DFT results

At the r2SCAN level, Pt₂SrZr (P4/mmm, #123) (remark: metallic, and in good metals electrons carry most of the heat) shows an electronic thermal conductivity by Wiedemann Franz at 300 K (PBEsol) of 43 W/(m K), a bulk over shear modulus of 2.50, a longitudinal sound speed of 3.69 km/s, a transverse sound speed of 1.88 km/s, a mean sound speed of 2.11 km/s, a Debye temperature of 225 K and a minimum lattice thermal conductivity of 0.53 W/(m K).
According to r2SCAN, Hf3Mn2Al6 (Pmmn) has a volume of 16.7 Å³ per atom.
According to r2SCAN+rVV10 shifted to the HSE06 gap, AlGaHgTe₄ (I-4, #82) has a theoretical onset above band gap of 0.06 eV, an onset of direct absorption at 10 per μm of 2.58 eV, a direct absorption at 589 nm of 2.2 per μm and an efficiency of an ideal solar cell 0.5 μm thick by direct absorption of 22.1 %.
At the r2SCAN level, CaLaN₂Rh₂ (P-4m2, #115) shows a plasma frequency of 4.74 eV, a rms Fermi velocity of 6.60 ×10⁵ m/s, a resistivity times mean free path of 14.8 ×10⁻¹⁶ Ω m², a lowest plasma frequency of 0.97 eV, a highest plasma frequency of 5.76 eV and a resistivity times mean free path along best axis of 10.1 ×10⁻¹⁶ Ω m².
According to HSE06, Cd₃O₈P₂ (P2₁/c, #14) has a theoretical band gap of 4.06 eV.
At the r2SCAN level, AgCCoY₂ (P4/mmm, #123) (remark: With all its spins parallel, the crystal lies 36 meV per spin above this order in r2SCAN, which is far less than in the model. So its spins don't follow the model, and none of these values can be relied on) shows a mean spins with what they induce (Co) of 0.58 μB.
According to r2SCAN, Ag₄Zn (I4/m, #87) has a bulk modulus of 105 GPa.
At the r2SCAN+rVV10 level, Fe(C₃H₆O)₂(SCN)₂ (P-1, #2) shows a mean Bader basin volume (N) of 17.3 Å³, a mean Bader basin volume (H) of 6.2 Å³, a mean Bader basin volume (Fe) of 9.9 Å³, a mean Bader basin volume (C) of 9.6 Å³, a mean Bader basin volume (O) of 15.8 Å³ and a mean Bader basin volume (S) of 29.4 Å³.
At the r2SCAN level, Ag₆CuMg₅ (Immm, #71) shows a unscreened plasma energy of free electrons of 7.51 eV, a least unscreened plasma energy over polarisations of 7.09 eV, a lowest plasmon of 8.11 eV, a plasmonic quality −ε1/ε2 at 633 nm of 1.3, a sunlight absorbed by an opaque piece of 17 % and a daylight through a 10 nm film of 30 %.
According to r2SCAN+rVV10, ZnBeTe2 (Cm) has a nearest neighbours (Be–Te) of 2.43 Å and a nearest neighbours (Zn–Te) of 2.59 Å.
At the r2SCAN level, Cu₅Rh₃ (R-3m, #166) shows an interband ε2 (0.5 eV) of 114, an interband ε2 (0.75 eV) of 76, an interband ε2 (1 eV) of 53, an interband ε2 (1.25 eV) of 39, an interband ε2 (1.5 eV) of 29 and an interband ε2 (2 eV) of 21.
At the r2SCAN+rVV10 shifted to the HSE06 gap level, Cl₅OPaRb₂ (I4mm, #107) shows an onset of direct absorption at 1 per μm of 5.41 eV, a theoretical onset above band gap of 0.22 eV, an onset of direct absorption at 10 per μm of 5.77 eV, a direct absorption at 589 nm of 0.00 per μm and an efficiency of an ideal solar cell 0.5 μm thick by direct absorption of 0.0 %.